Calculated properties

Within DFT (LDA), CsKSnCl6 (P4/nmm) (remark: doubtful) is found to have a direction-averaged hole mass m_h (harmonic mean) of 1.573 mₑ.

Within DFT (r2SCAN), rhombohedral Cl4 Cs6 O1 (R-3c) (-1% uniaxial strain along [0001]) (remark: doubtful) is found to have a direction-averaged hole mass m_h (harmonic mean) of 5.910 mₑ.

alpha-AgSbS2 (C2/c) was studied in DFT-PBE (remark: doubtful), where its direction-averaged hole mass m_h (harmonic mean) equals 1.149 mₑ.

CsRbGe2Br6 (P4/mmm) (on the lattice of CsRbSn2Br6) was studied in PBE+D3(BJ), where its direction-averaged hole mass m_h (harmonic mean) equals 0.192 mₑ.

Within LAK, monoclinic Au1 Li1 O2 (C2/c) (remark: doubtful) is found to have a direction-averaged hole mass m_h (harmonic mean) of 1.714 mₑ.

Within DFT-PBEsol, monoclinic Mg1 O8 W2 Zn1 (P2) (remark: doubtful) is found to have a direction-averaged hole mass m_h (harmonic mean) of 2.335 mₑ.

Within DFT (r2SCAN), Na2Li2OS (R3m) (remark: doubtful) is found to have a direction-averaged hole mass m_h (harmonic mean) of 0.996 mₑ.

Within DFT (r2SCAN), rhombohedral As1 F6 Na1 (R-3) (remark: doubtful) is found to have a direction-averaged hole mass m_h (harmonic mean) of 5.372 mₑ.

Within DFT (r2SCAN), tetragonal O6 Pb1 Sr1 Ti2 (I4mm) (on the lattice of BaSrTi2O6) (remark: doubtful) is found to have a direction-averaged hole mass m_h (harmonic mean) of 1.087 mₑ.

Within DFT-PBEsol, monoclinic Al1 Ga3 O6 (Cm) is found to have a direction-averaged hole mass m_h (harmonic mean) of 3.986 mₑ.

Within DFT-PBEsol, orthorhombic Al2 As1 Ga1 Sb2 (Imm2) is found to have a direction-averaged hole mass m_h (harmonic mean) of 0.123 mₑ, a Hill shear modulus of 32.07 GPa, a Hill-averaged Young's modulus of 81.20 GPa, a Poisson's ratio (Hill) of 0.266 and an estimated Vickers hardness (empirical correlation) of 4.843 GPa.

Within DFT-PBEsol, hexagonal Ge1 Se1 (P63mc) (at 2 GPa) (remark: doubtful: the gap is so narrow that the bands may be inverted) is found to have a direction-averaged hole mass m_h (harmonic mean) of 0.155 mₑ.

Within revPBE, cubic As1 In2 P1 (F-43m) (remark: doubtful: the gap is so narrow that the bands may be inverted) is found to have a direction-averaged hole mass m_h (harmonic mean) of 0.051 mₑ.

Within DFT-PBEsol, tetragonal Ba3 O9 Sn2 Ti1 (P4/mmm) (+1.6% biaxial strain in the (100) plane, other dimensions held) (remark: doubtful) is found to have a direction-averaged hole mass m_h (harmonic mean) of 1.772 mₑ.

Within DFT-PBE, trigonal Al1 Ba1 H1 Si1 (P3m1) (+1% biaxial strain in the (0001) plane) (remark: doubtful) is found to have a direction-averaged hole mass m_h (harmonic mean) of 0.687 mₑ.

hexagonal As1 O7 Sb1 Si1 (P63) (at 20 GPa) was studied in DFT-PBE, where its direction-averaged hole mass m_h (harmonic mean) equals 1.316 mₑ.